Calculations on the (110) surface plane of AuIn [#123] (5.3 Å slab) with PBE+rVV10L yield a workfunction of 4.36 eV.
Calculations on a sheet of SbNbSe4 [P2/m] (1 layer) with PBE+D3(BJ) yield a workfunction of 5.24 eV.
With DFT-PBE, we obtain for the (110) surface plane of Fe₂Co₂PtNi [#123] (8.2 Å slab) a workfunction of 4.82 eV.
With DFT-r2SCAN, we obtain for the (100) surface of AuCuSn8 [C222] (6.7 Å film) a workfunction of 4.04 eV.
With DFT-r2SCAN, we obtain for the (100) surface plane of ordered Ta₀.₅Nb₀.₅C [#12] (4.4 Å slab) a workfunction of 3.15 eV.
With DFT-PBEsol, we obtain for the (100) surface of PtNiSi2 [Pmn21] (3.5 Å film) a workfunction of 4.68 eV.
Calculations on the (100) surface plane of ordered PtGe₀.₅Si₀.₅ [#51] (4.9 Å slab) with DFT-r2SCAN yield a workfunction of 4.95 eV.
With revPBE, we obtain for the (001) surface plane of TiVSi₄ [#13] (8.1 Å slab) a workfunction of 3.86 eV.
Calculations on the (100) surface plane of dimanganese arsenide [#129] (8.9 Å slab) with WC yield a workfunction of 3.79 eV.
With DFT-PBE, we obtain for a (100) film of MnP (about 8 Å thick) a workfunction of 4.84 eV.
With rev-vdW-DF2, we obtain for a two-dimensional crystal of CrNbSe₄ [#10] (2 layers thick) a workfunction of 5.36 eV.
Calculations on the (110) surface plane of B2 cobalt aluminide [#221] (6.0 Å slab) with DFT-PBE yield a workfunction of 4.83 eV.
With rVV10, we obtain for the (001) surface plane of cobalt diarsenide [#14] (5.3 Å slab) a workfunction of 4.66 eV.
Calculations on a (10-10) film of NiTe2 (about 10 Å thick) with DFT-PBEsol yield a workfunction of 4.75 eV.
Calculations on the (110) surface plane of ordered NiGe₀.₅Si₀.₅ [#25] (4.5 Å slab) with DFT-PBEsol yield a workfunction of 4.86 eV.
Calculations on a (001)-cut slab of iron monoboride (~8 Å thick) with DFT-r2SCAN (remark: doubtful) yield a workfunction of 4.63 eV.
Calculations on a sheet of Hf2TaS2Se4 [Cm] (1 layer) with PBE+D3(BJ) yield a workfunction of 5.00 eV.
With DFT-PBEsol, we obtain for the (100) surface plane of Co₄Pd₃ [#12] (10.4 Å slab) a workfunction of 4.74 eV.
Calculations on the (110) surface plane of TiNbGe₄ [#22] (6.5 Å slab) with DFT-PBEsol yield a workfunction of 4.44 eV.
Calculations on the (110) surface plane of ordered Cs₀.₅Na₀.₅Au [#123] (8.3 Å slab) with DFT-PBEsol yield a workfunction of 2.96 eV.
With DFT-r2SCAN, we obtain for a (110)-cut slab of ScNbGa₂ (~8 Å thick) a workfunction of 3.78 eV.
Calculations on a (010)-cut slab of TiRe (~9 Å thick ({110} of the parent cubic lattice)) with DFT-PBE yield a workfunction of 4.78 eV.
Calculations on the (001) surface plane of titanium [#225] (10.3 Å slab) with DFT-r2SCAN yield a workfunction of 3.99 eV. As measured, Ti (P63/mmc) has a work function of 4.33 eV (approximate).
With DFT-PBE, we obtain for the (100) surface plane of zirconium cobalt hydride [#63] (5.3 Å slab) a workfunction of 3.60 eV.